Simulation summary

Formula & Symmetry & Case & Theory & Remark & Result & experiment \\
\hline
KVF6 & No. 206 & - & DFT-r2SCAN & - & formation energy -3.10 eV per atom & - \\
Na2Ti4O9 & No. 12 & - & DFT-r2SCAN & - & shear modulus 41 GPa; Young's modulus 111 GPa & - \\
Hf3Si2N6 & No. 166 & - & DFT-r2SCAN & - & volume 10.7 Å³ per atom & - \\
β-HfMo2O8 & C2/c & - & DFT-r2SCAN & - & volume 12.9 Å³ per atom & - \\
CuGeSbTe & No. 160 & - & r2SCAN+rVV10 & - & volume 26.8 Å³ per atom & - \\
LiPt2Ge & I4/mcm & - & DFT-r2SCAN & - & density 13.02 g/cm³; energy above competing phases 173 meV/atom; cohesive energy 4.66 eV/atom; states at Fermi level 0.33 per eV per atom & - \\
Ti36N43H & No. 146 & spin polarization neglected & DFT-r2SCAN & - & volume 10.0 Å³ per atom & - \\
BeSiP2 & No. 65 & - & DFT-r2SCAN & - & shear modulus 52 GPa; Young's modulus 132 GPa & - \\
AgGaSe2 & No. 115 & - & r2SCAN+rVV10 & - & magnetic moment 0.00 μB per atom & - \\
Ni7MnO8 & No. 225 & start: r²SCAN & spin-polarised G0W0@r2SCAN & - & margin from the conduction edge up to the lowest empty d level by G0W0 from r2SCAN 0.00 eV & - \\
Ti15O14N7 & P-3 & - & DFT-r2SCAN & - & density 4.52 g/cm³; energy above competing phases 82 meV/atom; cohesive energy 6.66 eV/atom; states at Fermi level 0.27 per eV per atom & - \\
KNi5InN2 & P4/mmm & - & DFT-r2SCAN & - & volume 14.2 Å³ per atom & - \\
InSe & No. 160 & - & HSE06+D3 & - & formation energy -0.60 eV per atom & formation enthalpy = -118 kJ/mol, or -0.6115 eV/atom (rhombohedral, 298 K) \\
CsLi2Bi & No. 166 & - & r2SCAN+rVV10 & - & volume 33.1 Å³ per atom & - \\
Ag4(SO4)Te & P213 & neutral Ag vacancy & DFT-r2SCAN & - & change of the net moment by a vacancy 0.90 μB & - \\
(100)-oriented La2NiBi surface & No. 62 & spin polarization neglected & DFT-PBEsol & - & surface energy 0.86 J/m² & - \\
NdPaO4 & No. 166 & - & DFT-r2SCAN & - & formation energy -3.96 eV per atom & - \\
Na2Ti2O5 & No. 46 & - & DFT-r2SCAN & - & magnetic moment 0.00 μB per atom & - \\
Ba26TmO26N & No. 44 & - & r2SCAN0 & - & volume 20.7 Å³ per atom & - \\
Rh2ZnGe & No. 225 & - & DFT-r2SCAN & - & density 10.59 g/cm³; energy above competing phases 49 meV/atom; cohesive energy 4.56 eV/atom; states at Fermi level 0.35 per eV per atom & - \\
Mo3Ga2N2 & P-6m2 & (0001) surface & DFT-r2SCAN & - & work function 4.68 eV & - \\
(11-24)-oriented Ca2PtCuAs2 surface & No. 187 & - & DFT-r2SCAN & - & surface energy 0.92 J/m² & - \\
GaO & No. 187 & - & rev-vdW-DF2 & - & density 5.31 g/cm³; energy above competing phases 148 meV/atom & - \\
RbGaH3 & P-1 & - & DFT-HSE06 & - & computed least direct gap 4.32 eV & - \\
KBa3SiS3 & No. 50 & - & DFT-r2SCAN & - & density 3.66 g/cm³; energy above competing phases 33 meV/atom; cohesive energy 4.39 eV/atom & - \\
SrBe2P2 & No. 139 & - & derived from a search for surface states (r2SCAN) & - & share of the crystal's semilocal gap that the face keeps 98 % & - \\
Cu3BS3 & No. 62 & P replacing S (P_S) & the study of a defect (r2SCAN+rVV10, against HSE06's band edges) & - & defect's formation energy in mid-gap, under the growth that favours it 0.94 eV & - \\
CsPt4Ge4 & I4/m & - & RPBE & on (100) & potential of zero charge in RPBE -1.16 V; double layer's capacitance in RPBE 12.5 μF/cm² & - \\
(10-11)-oriented Sr5Pt9P7 surface & No. 174 & - & r2SCAN+rVV10 & - & surface energy 1.13 J/m² & - \\
Re2O7 & Cmc21 & (100) surface & DFT-r2SCAN & - & surface energy 0.07 J/m² & - \\
Mn5AlB6 & No. 47 & - & DFT-r2SCAN & - & shear modulus 157 GPa; Young's modulus 365 GPa & - \\
ThP2O7 & P212121 & - & DFT-HSE06 & - & computed band gap 7.23 eV & - \\